Q: What does LAK + Boltzmann transport with a constant relaxation time give for Hf2S (space group P63/mmc) (r2SCAN structure) (remark: the same calculation in r2SCAN missed its lab check on Hall coefficients for a constant mean free path)?
A: The ordinary R_H at 295 K (H ∥ a, low-field limit, negative if electron-like) is -14.7 ×10⁻¹⁰ m³/C, the low-field ordinary R_H (295 K, H ∥ c) is 2.18 ×10⁻¹⁰ m³/C and the ordinary ⟨R_H⟩ (295 K, B → 0, orientation average) is -9.09 ×10⁻¹⁰ m³/C.

Task: estimate the r2SCAN on r2SCAN+rVV10 geometries result for one H2 molecule in amorphous Ga2O3 (remark: not checked against measurements; a learned potential made the glass; for the intact gas, which may also react with the glass; in some cells a lower site may be missing).
Answer: solution energy E_sol at the lowest-energy site (gas-phase reference, negative = bound, median over 5 simulation cells) 0.19 eV

Q: What does LAK on r2SCAN geometries give for SiGe (F-43m) with Al on 6.25% of the Si sites (1.5×10²¹ cm⁻³) (ordered alloy, periodic array of neutral dopants, at the undoped r2SCAN lattice, no spin-orbit coupling) (remark: the same calculation in HSE06 missed its lab check)?
A: The free-hole optical mass m_opt is 0.370 m_0 and the bare plasma frequency ω_p is 2.34 eV.

Task: estimate the HSE06 hybrid DFT result for a Ge atom (bonded to 4 Ge at 2.44 to 2.47 Å; 8.0 Å into the Ge from the interface) in a stack of SiO2 on Ge(001) (remark: one small model of the interface).
Answer: IAO partial charge on Ge in the ground state 0.00 e

Task: estimate the HSE06 hybrid DFT result for an added Br atom (bonded to 1 Si at 2.24 Å; 0.4 Å into the amorphous SiO2 from the Si/SiO2 interface at the channel's upper face) at a Si dangling bond (backed by two Si and one O) with added Br (charge 0; 0.2 Å into the Si from the Si/SiO2 interface at the channel's upper face) in a stack of HfO2/SiO2 (IL)/Si(001) (remark: one small model of the interface).
Answer: IAO partial charge on Br in the ground state -0.20 e

Task: estimate the ωB97X-D3(BJ) result for gaseous BCl2(OtBu) (name: (tert-butoxy)dichloroborane).
Answer: distance between the central B atom and a coordinating Cl atom 1.770 Å, R_B–O 1.327 Å, θ_Cl-B-Cl 117 degrees, smallest Cl–B–O valence angle 118 degrees and ∠(Cl–B–O)_max 126 degrees

Task: estimate the r2SCAN meta-GGA result for an In atom (bonded to 5 O at 2.06 to 2.30 Å) in amorphous indium gallium zinc oxide with an atomic ratio of In:Ga:Zn = 3:2:1 (defect-free, quenched sample 1) (remark: such values missed their lab check, which had only other elements; a learned potential made the glass).
Answer: C_Q (e²qQ/h) of ¹¹⁵In -153 MHz and quadrupole asymmetry parameter η 0.82

Task: estimate the DD-PBE0 on HSE06 geometries result for Ti_Si-V_N in β-silicon nitride (space group No. 176) (charge 0, spin 1/2, on the N site with 3 Si at a mean 1.73 Å, about Cs symmetry, nucleus: Si with 3 N at 1.73 to 1.77 Å, 2.66 Å from the atom with the most spin) (remark: the isotropic part lacks core polarization).
Answer: isotropic ²⁹Si hyperfine parameter A_iso -116 MHz and ²⁹Si anisotropic hyperfine parameter b (with A∥ = a + 2b) -11.5 MHz

Q: What does r2SCAN+rVV10 give for an unsupported 8-cation-layer ZrO2 (101) slab cleaved from the monoclinic P21/c phase (bare) (remark: not checked against measurements)?
A: The average bond length of 2-fold coordinated surface O is 2.00 Å, the ⟨q_Bader⟩ of surface O_2c is -1.27 e, the average bond length of 3-fold coordinated surface O is 2.14 Å and the ⟨q_Bader⟩ of surface O_3c is -1.32 e.

Task: estimate the HSE06 hybrid DFT result for As_O in B4 zinc oxide.
Answer: shortest As–O bond length, q = +3 1.82 Å, off-center displacement of As (charge state +3) 1.31 Å, shortest As–Zn bond length, q = +1 2.34 Å, off-center displacement of As (charge state +1) 0.13 Å, shortest As–Zn bond length, q = 0 2.29 Å and off-center displacement of As (charge state 0) 0.10 Å

Task: estimate the r2SCAN+rVV10 result for the band of the symmetric N-H stretch of NH2 bonded to Si (4 modes per cell) on Si(100)-2×1 saturated with one NH2 and one H per dimer (NH2 groups aligned on one side of the row) (1.2 nm² cell).
Answer: mean length of the bonds involved in the stretch 1.014 Å and Cartesian interatomic force constant along the bond 41.3 eV/Å²

Q: What does PBE0-D3(BJ) give for the gas-phase reaction Si(OMe)3(OEt) → SiH(OMe)3 + MeCHO (remark: not checked against measurements)?
A: The one-step activation enthalpy at 298 K is 292.5 kJ mol⁻¹ and the entropy of activation at 298 K and 1 bar (one step) is -17 J/(mol K).

Task: estimate the r2SCAN+rVV10 result for the H2S adsorption complex on clean Cu(110) (coverage 0.93 per nm², intact).
Answer: E_def,surf 0.03 eV, ΔE_def of the adsorbate 0.00 eV, interaction energy of adsorbate and substrate frozen in their adsorbed geometries -0.80 eV, ΔE_c,nl on adsorption (nonlocal dispersion term) -0.18 eV, ΔZPVE upon adsorption 0.06 eV and highest harmonic vibrational frequency of the adsorbate 2629 cm-1

Task: estimate the harmonic transition-state theory on optB88-vdW//rev-vdW-DF2 result for the reaction Ti(CH3CH(CH3)O)3(NH3)* → Ti(CH3CH(CH3)OH)(CH3CH(CH3)O)2(NH2)* on N/Ti-terminated TiN(100) (remark: the same calculation in rev-vdW-DF2 missed its lab check on barriers).
Answer: lg(k_fwd/s⁻¹) at 200 °C 4.0, lg(k_fwd/s⁻¹) at 300 °C 5.5, lg(k_fwd/s⁻¹) at 400 °C 6.6 and 300 °C reverse rate constant, log10(k/s⁻¹) 10.3

Q: What does a collision-limit estimate on ωB97M-V//PBE0-D3(BJ) give for the gas-phase reaction SiH2Me2 → SiHMe2 + H (remark: not checked against measurements)?
A: The upper bound on log10(k∞/s⁻¹) at 200 °C is -26.5, the upper bound on log10(k∞/s⁻¹) at 300 °C is -18.8 and the upper bound on log10(k∞/s⁻¹) at 400 °C is -13.5.

Task: estimate the DFT (PBEsol) result for interstitial In in HfZrO4 (space group Pc) (an ordered alloy, in the lowest form on its migration path) (remark: depends on the cell's size; a rival form or path lies close; not checked against measurements).
Answer: V_rel (q = +3, E_F = VBM) 22.6 Å3 and relaxation volume (charge state +3, electron reservoir at the CBM) 29.4 Å3

Q: What does r2SCAN meta-GGA give for an O atom (bonded to 2 In and 1 Ga; 3.82 Å from the defect) at an O vacancy holding one H (charge +1; as H on metal; the missing O was bonded to 4 In; nearest metals In at 2.0 Å, In at 2.4 Å, In at 2.5 Å, In at 2.6 Å and In at 3.2 Å) in amorphous InGaO_x (In/Ga = 3/1) (remark: such values missed their lab check; a learned potential made the glass)?
A: The ¹⁷O quadrupole coupling constant (C_Q) is 3.18 MHz and the quadrupole asymmetry parameter η is 0.52.

Q: What does r2SCAN-D4//ωB97X-D3(BJ) give for the dissociative (e,2e) reaction of gas-phase IrCl yielding Ir⁺ and atomic Cl (remark: not checked against measurements; a ground state's spin is unsure)?
A: The thermochemical threshold at 0 K is 12.55 eV.

Task: estimate the ωB97M-V/C-PCM//B3LYP-D4 result for the aqueous-phase peroxyacetic acid oxidation of the Ge-H bond in a Ge(SiH3)3-H cluster representing SiGe (3 further explicit waters, etchant at 1 mol/L, one-step oxidation) (remark: this method missed its lab check).
Answer: Gibbs free energy of the reactant complex relative to the separated reactants at 25 °C 38.0 kJ mol⁻¹ and Gibbs free energy change from the separated reactants to the product complex at 25 °C -321.5 kJ mol⁻¹

Q: What does ωB97M-V/SMD//B3LYP-D4 give for the first intermediate in the aqueous cleavage of the Si-O bond of SiF3-OSi(OH)F2 (a cluster model of SiO2) by HF with H3O⁺ (3 further explicit waters, etchant at 1 mol/L, its parts already together, associative path; at this point: adduct)?
A: The Si-O WBO (bond to leaving group) is 0.65, the intrinsic atomic orbital (IAO) charge on the Si center is 2.07 e and the IAO atomic charge on the departing O atom is -1.02 e.

Task: estimate the LAK with a full core hole on r2SCAN geometries result for an O atom (neighbours Ga at 1.94 Å (which has 5 O), Zn at 2.02 Å (4 O), In at 2.11 Å (5 O), Zn at 2.27 Å (5 O)) in low-density a-InGaZnO4 (ρ = 5.53 g/cm³) (defect-free, quenched sample 4, 1 eV broadening, energy scale calibrated to ZnO's measured peak) (remark: not checked against measurements; a learned potential made the glass).
Answer: O K-edge XAS peak cross-section (1st of 2 peaks) 0.92 Mb and oxygen K-edge photoabsorption cross section at peak 2 of 2 0.47 Mb

Q: What does r2SCAN meta-GGA give for an O atom (bonded to 3 Ga; 2.39 Å from the defect) at an O vacancy holding one H (charge -1; as H on metal; the missing O was bonded to 2 In and 2 Ga; nearest metals Ga at 1.9 Å, Ga at 2.4 Å, In at 2.5 Å, In at 2.6 Å and In at 2.7 Å) in amorphous InGaO_x (In/Ga = 1/2) (remark: not checked against measurements; a learned potential made the glass; metals trap two of the electrons, and in HSE06 such forms are almost never as stable as charge +1; without the cell's charged background, about 0.2 eV higher per unit of positive charge; with the core hole its sign may differ)?
A: The ΔE_B(O 1s, initial state) with respect to the pristine-film O average is 0.02 eV and the initial-state oxygen 1s core-electron binding energy minus that of the same atom without the defect is -0.23 eV.

Task: estimate the HSE06-D3(BJ)//r2SCAN+rVV10 result for the reaction O-MoCl4* + H2S → O-MoCl3(SH)* + HCl (co-reactant's ligand exchange; following O-H* + MoCl5 → O-MoCl4* + HCl; the grafted Mo is bonded to one O of the surface) on α-cristobalite SiO2(101) with 4.9 single silanols per nm² (1.63 nm² cell) (remark: r2SCAN+rVV10 missed its lab check on barriers).
Answer: energy barrier measured from the adsorbed state 0.65 eV, transition state energy with respect to the isolated reactants -0.06 eV, reverse barrier from the adsorbed products 0.43 eV and E_a,overall incl. desorption (largest energy increase from any state to a later one) 0.73 eV

Task: estimate the r2SCAN meta-GGA result for Nb4B3C2 (space group No. 63) (r2SCAN structure, axes c < a < b).
Answer: areal ballistic conductance for transport normal to the (001) plane 0.431 ×10¹⁵ S/m², areal ballistic conductance for transport normal to the (100) plane 0.424 ×10¹⁵ S/m², areal ballistic conductance for transport normal to the (010) plane 0.167 ×10¹⁵ S/m², areal ballistic conductance for transport normal to the (110) plane 0.423 ×10¹⁵ S/m², areal ballistic conductance for transport normal to the (101) plane 0.414 ×10¹⁵ S/m² and areal ballistic conductance for transport normal to the (011) plane 0.430 ×10¹⁵ S/m²

Task: estimate the DFT-LDA result for polar orthorhombic Hf0.5Zr0.5O2 (space group 29) with cation-site Al at 6.25% and compensating O vacancies on 1.56% of the O sublattice ((111) film at 0% biaxial strain, one quasi-random Hf15Zr15Al2O63 cell, uniform polarization reversal through the tetragonal structure) (remark: the same calculation in r2SCAN+rVV10 missed its lab check; the tetragonal structure is distorted; real films switch at far lower fields).
Answer: intrinsic coercive field from the maximum slope of the switching path, forward 8.3 MV/cm and backward-switching intrinsic E_c, from the steepest gradient of the energy–polarization path 5.7 MV/cm

Task: estimate the LC-ωPBE-D3(BJ)/SMD//B3LYP-D4 result for the aqueous Sn(OH)3-OSn(OH)3 + OH⁻ reaction (Sn–O cleavage, SnO2 cluster model) (no further explicit waters, etchant at 1 mol/L, hydrolysis) (remark: this method missed its lab check; the metal has fewer neighbors than in many solids, so may react far more easily than its film; the metal may hold too few waters; with so few waters the separated reactants lie too high, so the etchant seems too reactive; ωB97M-V's barriers on metals are below measured ones; forms with a further bridge, which can be much lower, were left out).
Answer: Gibbs energy of activation at 25 °C taken as the largest increase from the reactants or any preceding minimum 101.1 kJ mol⁻¹ and log10 k (Eyring, per bond, k in s⁻¹, 25 °C, 1 M etchant) -4.9

Task: estimate the r2SCAN meta-GGA result for tetragonal (P42/nmc) ZrO2 with La on 3.12% of the cation sites and Ta on 3.12% of the cation sites (stress-free, one quasi-random Zr30LaTaO64 cell) (remark: not checked against measurements).
Answer: calculated electronic band gap (counting any defect levels) 4.44 eV

Task: estimate the transition-state theory on HSE06-D3(BJ)//r2SCAN+rVV10 result for the reaction O-H* + Hf(NEt2)4 → O-Hf(NEt2)3* + HNEt2 (first ligand exchange) on hydroxylated α-Al2O3(0001) with 15.3 bridging OH/nm² (1.37 nm² cell) (remark: r2SCAN+rVV10 missed its lab check on barriers; a higher saddle may lie on the way).
Answer: log10 of the rate coefficient in s⁻¹ for crossing the barrier out of the adsorbed state at 100 °C 3.9, log10 of the rate coefficient in s⁻¹ for crossing the barrier out of the adsorbed state at 200 °C 5.7, log10 of the rate coefficient in s⁻¹ for crossing the barrier out of the adsorbed state at 300 °C 6.9 and log10 of the rate coefficient in s⁻¹ for crossing the barrier out of the adsorbed state at 400 °C 7.8

Q: What does r2SCAN meta-GGA give for interstitial N2 in a-InGaZnO with In:Ga:Zn = 2:3:1 (at a site beside a void where it rests at charge 0 as an N2 molecule, with N bonded to no metal, and N bonded to no metal, Fermi level at the conduction band minimum, against N2 gas) (remark: a learned potential made the glass; not checked against measurements; without dispersion; one site in one model)?
A: The energy of formation for charge state 0 is 1.27 eV.

Task: estimate the HISS result for fluorine interstitial (F_i) in a-In-Ga-Zn-O with In:Ga:Zn = 3:1:2 (at a site where it rests at charge -1 as a fluoride ion, with F bonded to Zn at 2.06 Å, In at 2.11 Å, Fermi level at the conduction band minimum, against ½F2) (remark: a learned potential made the glass; not checked against measurements; one site in one model; includes a lasting rearrangement of the glass).
Answer: energy of formation for charge state -1 -3.45 eV

Q: What does PBEsol on r2SCAN+rVV10 geometries give for a rutile-type TiO2–SiO2 superlattice with (100) interfaces (3 and 3 cation planes in turn, stress-free, space group P2/m, the ideal rutile cell's axes) (remark: this method missed its lab check)?
A: The ε_∞ along a is 5.08, the ε_∞ along b is 5.28 and the electronic (ion-clamped) permittivity along c is 6.56.

Task: estimate the B2GP-PLYP-D3(BJ)//ωB97X-D3(BJ) result for the gas-phase dissociation C4F10 → CF3CFCF2CF3 + F (parent molecule: decafluorobutane) (remark: not checked against measurements).
Answer: bond dissociation energy (BDE) at 0 K 4.79 eV